| crystal | symmetry | method | ΔE_f [eV per atom] |
|---|---|---|---|
| Al5 Co4 Zr1 | P4/mmm | DFT (PBEsol) | -0.58 |